Computed values

1. Co3Pt2Pd2 (space group I4/mmm): DFT-PBE electronic density of states near the Fermi level (within about 0.2 eV) 1.175 states/eV per atom, spin polarization ratio near the Fermi energy -45.66 %, largest local spin magnetic moment μ_spin 1.875 Bohr magnetons